Computed values

At the r2SCAN meta-GGA level, hafnium oxysulfide(210) surface (P2_13) (O termination above OS) shows a filled surface-state level above E_v of 0.43 eV and a direction-averaged surface stress (tensile positive) of 1.8 N/m.